Computed values

Task: estimate the DFT (r2SCAN) result for PtSbAs (space group Pnma).
Answer: bulk modulus B 106 GPa